{"formula": "orthorhombic Ag2SiSTe2", "sg": "Cmc2_1", "xc": "B3LYP", "theoretical E_gap [eV]": 1.67}
{"formula": "cubic CeS2", "sg": "Fm-3m", "xc": "HSE06", "theoretical E_gap [eV]": 1.69}
{"formula": "tetragonal Ta3Ni2", "sg": "I4/mmm", "xc": "HSE06", "theoretical E_gap [eV]": 0.00}
{"formula": "monoclinic BaCaZrPbO6", "sg": "Cm", "case": "1/1 SL", "xc": "HSE06", "theoretical E_gap [eV]": 3.65}
{"formula": "TiZnGa", "sg": "P63/mmc", "xc": "HSE06", "theoretical E_gap [eV]": 0.00}
{"formula": "orthorhombic LaCuAu2", "sg": "Cmcm", "xc": "r2SCAN", "theoretical E_gap [eV]": 0.00}
{"formula": "3R-MoS2", "xc": "r2SCAN+D3(BJ)", "theoretical E_gap [eV]": 1.00}
{"formula": "monoclinic W4BC", "sg": "P2/c", "case": "1/1 SL", "xc": "MS2", "theoretical E_gap [eV]": 0.00}
{"formula": "HgCdSSe", "sg": "R3m", "xc": "r2SCAN", "remark": "doubtful: the gap is so narrow that the bands may be crossed or inverted", "theoretical E_gap [eV]": 0.08}
{"formula": "rhombohedral TiNi4", "sg": "R-3m", "xc": "HISS", "theoretical E_gap [eV]": 0.00}
{"formula": "Mo2FeCoIr4", "sg": "Pmmm", "case": "1 + 1 superlattice", "xc": "WC", "theoretical E_gap [eV]": 0.00}
{"formula": "Te2As2S", "case": "nanosheet", "xc": "r2SCAN+rVV10", "theoretical E_gap [eV]": 1.10}
{"formula": "beta-MoB2", "sg": "R-3m", "xc": "r2SCAN+rVV10", "theoretical E_gap [eV]": 0.00, "experiment": "MoB2 (hexagonal, P6/mmm): band gap = 0 eV (metallic, no gap)"}
{"formula": "rhombohedral SrNi2Ge", "sg": "R-3m", "xc": "PBEsol+DMFT", "theoretical E_gap [eV]": 0.00}
{"formula": "hexagonal Cs5KAs2", "sg": "P-6m2", "xc": "HSE06", "theoretical E_gap [eV]": 0.29}
{"formula": "Zr6GeBi2", "sg": "P-6", "xc": "vdW-DF-cx", "theoretical E_gap [eV]": 0.00}
{"formula": "rhombohedral Ta4Nb2Mo3W3", "sg": "R-3m", "case": "1/1 SL", "xc": "HISS", "theoretical E_gap [eV]": 0.00}
{"formula": "triclinic In2SeSH2", "sg": "P1", "case": "1/1 SL", "xc": "M05", "theoretical E_gap [eV]": 3.25}
{"formula": "trigonal AgAuIn4", "sg": "P-3m1", "case": "4/4 SL", "xc": "HSE12s", "theoretical E_gap [eV]": 0.00}
{"formula": "HfPdNiGa", "sg": "F-43m", "xc": "HSE06", "theoretical E_gap [eV]": 0.00}
{"formula": "monoclinic Cs2HfF4Br2", "sg": "C2/m", "xc": "WC", "theoretical E_gap [eV]": 5.02}
{"formula": "trigonal WMoAsPBr2", "sg": "P3m1", "case": "1/1 SL", "xc": "LDA", "remark": "doubtful: the gap is so narrow that the bands may be crossed or inverted", "theoretical E_gap [eV]": 0.13}
{"formula": "orthorhombic Nb2Fe3Pt3", "sg": "Pmmm", "xc": "PBEsol", "theoretical E_gap [eV]": 0.00}
{"formula": "rhombohedral Nb2RuPt3", "sg": "R-3m", "xc": "PBEsol", "theoretical E_gap [eV]": 0.00}